First-principles data

Calculations on TaSbO5 (I4mm) (at 4.5 GPa) with DFT (PBE) yield a theoretical smallest direct gap of 2.109 eV.